Formula & Symmetry & Case & Theory & Remark & Result \\
\hline
α-quartz SiO2 & P3221 & C on O's site next to interstitial Cu, charge +2, spin 1/2, about C1 symmetry, nucleus: O with 2 Si at 1.58 to 1.64 Å, 2.81 Å from the atom with the most spin & r2SCAN on HSE06 geometries & may be spin-contaminated & ¹⁷O quadrupole coupling constant -4.96 MHz; net unpaired spin inside the atomic Voronoi polyhedron 0.040 electrons \\
monoclinic HfO2 & P21/c & hafnium-site tin neighboring oxygen-site sulfur, charge -1, spin 1/2, on the O site with 3 Hf at a mean 2.08 Å, about C1 symmetry, nucleus: O with 3 Hf at 2.11 to 2.19 Å, 2.46 Å from the atom with the most spin & r2SCAN on HSE06 geometries & this charge is never the stable one & ¹⁷O quadrupole coupling constant -0.71 MHz; net unpaired spin inside the atomic Voronoi polyhedron 0.042 electrons \\
tetragonal HfSiO4 & I41/amd & hafnium-site vacancy neighboring silicon-site phosphorus, charge 0, spin 1/2, about C1 symmetry, nucleus: O with 1 Si at 1.70 Å and 1 Hf at 2.36 Å, with the most spin & r2SCAN on HSE06 geometries & this charge is never the stable one & ¹⁷O quadrupole coupling constant -13.4 MHz; net unpaired spin inside the atomic Voronoi polyhedron 0.808 electrons \\
sapphire (Al2O3) & - & copper interstitial neighboring aluminum-site calcium, charge +1, spin 1/2, about C1 symmetry, nucleus: O with 1 Cu at 1.91 Å and 4 Al at 1.91 to 2.10 Å, 1.91 Å from the atom with the most spin & r2SCAN on HSE06 geometries & - & ¹⁷O quadrupole coupling constant 2.53 MHz; net unpaired spin inside the atomic Voronoi polyhedron 0.091 electrons \\
m-ZrO2 & - & zirconium-site strontium neighboring oxygen-site carbon, charge -1, spin 1/2, on the O site with 3 Zr at a mean 2.09 Å, about C1 symmetry, nucleus: O with 3 Zr at 2.07 to 2.10 Å, 2.76 Å from the atom with the most spin & DD-PBE0 on HSE06 geometries & the sign means little, as η is near 1 & ¹⁷O quadrupole coupling constant -0.88 MHz \\
rutile GeO2 & P42/mnm & oxygen-site vacancy neighboring germanium-site silicon, charge +1, spin 1/2, about C2v symmetry, nucleus: O with 1 Si at 1.76 Å and 2 Ge at 1.91 to 1.98 Å, 3.37 Å from the atom with the most spin, mean of 4 alike & r2SCAN on HSE06 geometries & this charge is never the stable one & ¹⁷O quadrupole coupling constant 6.39 MHz; net unpaired spin inside the atomic Voronoi polyhedron 0.013 electrons \\
ordered Hf0.5Zr0.5O2 & Pc & oxygen-site fluorine neighboring oxygen-site fluorine, polar orthorhombic phase, Hf and Zr in alternate (001) planes, charge +1, spin 1/2, on the O site with 1 Hf and 2 Zr at a mean 2.11 Å and the O site with 2 Hf and 1 Zr at a mean 2.11 Å, about C1 symmetry, nucleus: O with 2 Hf at 2.02 to 2.15 Å and 1 Zr at 2.14 Å, 3.52 Å from the atom with the most spin & r2SCAN on HSE06 geometries & this charge is never the stable one & ¹⁷O quadrupole coupling constant 1.62 MHz; net unpaired spin inside the atomic Voronoi polyhedron 0.040 electrons \\
ZrSiO4 & I41/amd & Y on Zr's site, charge +1, spin 1, about C1 symmetry, nucleus: O with 1 Si at 1.67 Å, 1 Zr at 2.20 Å and 1 Y at 2.61 Å, with the most spin & r2SCAN on HSE06 geometries & - & ¹⁷O quadrupole coupling constant -6.64 MHz; net unpaired spin inside the atomic Voronoi polyhedron 0.438 electrons \\
MgO & Fm-3m & F on O's site next to a vacancy of Mg, charge 0, spin 1/2, about C4v symmetry, nucleus: O with 5 Mg at 2.01 to 2.06 Å, 3.06 Å from the atom with the most spin, mean of 4 alike & r2SCAN on HSE06 geometries & HSE06, which gave the structure, may spread the hole too far & ¹⁷O quadrupole coupling constant 0.95 MHz; net unpaired spin inside the atomic Voronoi polyhedron 0.042 electrons \\
wurtzite ZnO & P63mc & zinc-site lithium neighboring zinc-site silver, charge -1, spin 1/2, about Cs symmetry, nucleus: O with 3 Zn at 1.94 to 1.95 Å and 1 Ag at 2.31 Å, 2.31 Å from the atom with the most spin, mean of 2 alike & DD-PBE0 on HSE06 geometries & the sign means little, as η is near 1 & ¹⁷O quadrupole coupling constant 1.07 MHz \\
cubic Y2O3 & Ia-3 & Ca on Y's site next to N on O's site, charge -1, spin 1/2, on the Y site with 6 O at a mean 2.28 Å, about C1 symmetry, nucleus: O with 3 Y at 2.21 to 2.29 Å and 1 Ca at 2.38 Å, 3.1 Å from the atom with the most spin & r2SCAN on HSE06 geometries & - & ¹⁷O quadrupole coupling constant -1.06 MHz; net unpaired spin inside the atomic Voronoi polyhedron 0.013 electrons \\